Computed values

r²SCAN+rVV10 predicts that C16H40Br6Mg4O5 (I-4) has a C16 of 0.3 GPa.

DFT-r2SCAN gives AlAu4Mg (C2/m) a C44 of 49.3 GPa, a C55 of 38.2 GPa, a C66 of 55.1 GPa, a C15 of -6.5 GPa, a C25 of -1.3 GPa and a C35 of 24.2 GPa.

DFT-r2SCAN gives Cu3Pd4Zr2 (C2/m) a C11 of 251 GPa, a C12 of 141 GPa, a C13 of 120 GPa, a C22 of 207 GPa, a C23 of 151 GPa and a C33 of 218 GPa.

r²SCAN+rVV10 gives AsInSSe3 (P1) a C24 of -1.0 GPa, a C25 of -0.1 GPa, a C26 of 1.6 GPa, a C34 of 2.0 GPa, a C35 of -1.9 GPa and a C36 of -0.5 GPa.

DFT-r2SCAN gives Ag4AuMg (C2/m) a C11 of 141 GPa, a C12 of 88.5 GPa, a C13 of 70.6 GPa, a C22 of 123 GPa, a C23 of 87.7 GPa and a C33 of 151 GPa.

DFT-r2SCAN gives FeIr5 (P2/m) a C46 of 43.4 GPa.

DFT-r2SCAN gives Al2Mg3Sc2 (Cmmm) (remark: elastically unstable) a C44 of -10.7 GPa, a C55 of 62.5 GPa and a C66 of 47.2 GPa.

DFT-r2SCAN predicts that Sc5NiRu4 (P4/mmm) has a C11 of 263 GPa, a C12 of 84.1 GPa, a C13 of 86.3 GPa, a C33 of 252 GPa, a C44 of 45.8 GPa and a C66 of 49.4 GPa.

DFT-r2SCAN gives Ag2Al2SSe3 (C2) a C11 of 86.5 GPa, a C12 of 54.0 GPa, a C13 of 42.0 GPa, a C22 of 82.7 GPa, a C23 of 49.3 GPa and a C33 of 67.2 GPa.

r²SCAN+rVV10 gives GeSbF5 (P1) a C44 of 9.1 GPa, a C55 of 12.4 GPa, a C66 of 13.3 GPa, a C14 of -0.2 GPa, a C15 of -1.0 GPa and a C16 of -0.3 GPa.

r²SCAN+rVV10 gives NbS4W (Pm) a C11 of 223 GPa, a C12 of 58.3 GPa, a C13 of 8.8 GPa, a C22 of 224 GPa, a C23 of 8.5 GPa and a C33 of 53.4 GPa.

DFT-r2SCAN predicts that Mg2GeSe4 (Pnma) has a C11 of 76.4 GPa, a C12 of 32.2 GPa, a C13 of 26.0 GPa, a C22 of 74.8 GPa, a C23 of 25.1 GPa and a C33 of 119 GPa.

DFT-r2SCAN gives Ca3Ni2Zn2P4 (P-3m1) a C11 of 176 GPa, a C12 of 59.2 GPa, a C13 of 44.4 GPa, a C33 of 124 GPa, a C44 of 41.4 GPa and a C14 of -3.7 GPa.

DFT-r2SCAN gives half-Heusler RhScTe a C11 of 187 GPa, a C12 of 87.5 GPa and a C44 of 53.8 GPa.

r²SCAN+rVV10 gives C16H38I2N4O2 (P-1) a C45 of -1.3 GPa, a C46 of -0.7 GPa and a C56 of 0.8 GPa.

DFT-r2SCAN gives Y4MgZn (P4/mmm) a C11 of 81.7 GPa, a C12 of 24.4 GPa, a C13 of 37.7 GPa, a C33 of 57.7 GPa, a C44 of 44.8 GPa and a C66 of 29.0 GPa.

DFT-r2SCAN predicts that Ba2ZnGa (P21/m) has a C11 of 43.8 GPa, a C12 of 5.5 GPa, a C13 of 22.8 GPa, a C22 of 66.7 GPa, a C23 of 3.6 GPa and a C33 of 46.1 GPa.

DFT-r2SCAN predicts that CaYPt4Sn2 (P-6m2) has a C11 of 202 GPa, a C12 of 117 GPa, a C13 of 68.8 GPa, a C33 of 146 GPa and a C44 of 47.0 GPa.

DFT-r2SCAN predicts that CuPSe (Pnma) has a C44 of 38.5 GPa, a C55 of 45.7 GPa and a C66 of 20.4 GPa.

DFT-r2SCAN predicts that AlGaMg2 (C2/m) has a C11 of 99.0 GPa, a C12 of 35.0 GPa, a C13 of 38.3 GPa, a C22 of 105 GPa, a C23 of 29.8 GPa and a C33 of 103 GPa.

r²SCAN+rVV10 gives C20H20I2N8 (P-1) a C45 of -13.7 GPa, a C46 of 4.9 GPa and a C56 of -8.2 GPa.

DFT-r2SCAN predicts that Ho4Ni2InGe4 (C2/m) has a C44 of 74.7 GPa, a C55 of 52.5 GPa, a C66 of 71.8 GPa, a C15 of -13.1 GPa, a C25 of 7.8 GPa and a C35 of 2.8 GPa.

r²SCAN+rVV10 predicts that C11H5F4NO (P-1) has a C45 of -8.2 GPa, a C46 of 7.8 GPa and a C56 of -2.9 GPa.

DFT-r2SCAN predicts that H2TeZr (R3m) has a C11 of 199 GPa, a C12 of 51.2 GPa, a C13 of 32.0 GPa, a C33 of 178 GPa, a C44 of 41.3 GPa and a C14 of 6.3 GPa.